DFT results

amorphous HfO2 with 6.7×10¹⁴ OH/cm², reaction C8H18O3P* + H2O → OctPO3H2 + OH* at a full inhibitor layer of octylphosphonic acid (bound by OctPO3H2 + OH* → PC8H17O3* + H* + H2O; 5.0 per nm²), 1.19 nm² cell, gas at 10 Pa by transition-state theory on r2SCAN+rVV10 (remark: this method missed its lab check on layers' densities and losses; a higher saddle may lie on the way; an unconfirmed saddle; one patch of a glass that a learned potential made; other bonds change too; the loss may only thin the layer; the top comes before the co-reactant splits; with estimated vibrations) → common logarithm of the net per-site reaction rate in s⁻¹ at 150 °C, competition from other reactions ignored -9.1, common logarithm of the net per-site reaction rate in s⁻¹ at 250 °C, competition from other reactions ignored -5.5, common logarithm of the net per-site reaction rate in s⁻¹ at 350 °C, competition from other reactions ignored -3.1, common logarithm of the net per-site reaction rate in s⁻¹ at 450 °C, competition from other reactions ignored -1.6